{"formula": "Yb₂TeO₆", "sg": "P321", "xc": "r2SCAN shifted to the HSE06 gap", "onset of direct absorption at 1 per μm [eV]": 4.66, "calculated onset above band gap [eV]": 0.07, "onset of direct absorption at 10 per μm [eV]": 4.69, "direct absorption at 589 nm [per μm]": 0.00, "efficiency of an ideal solar cell 0.5 μm thick by direct absorption [%]": 0.0}
{"formula": "LiNa₂B₅P₂O₁₄", "sg": "P2₁/m", "xc": "r2SCAN shifted to the HSE06 gap", "onset of direct absorption at 1 per μm [eV]": 8.53, "calculated onset above band gap [eV]": 1.27, "onset of direct absorption at 10 per μm [eV]": 9.33, "direct absorption at 589 nm [per μm]": 0.00, "efficiency of an ideal solar cell 0.5 μm thick by direct absorption [%]": 0.0}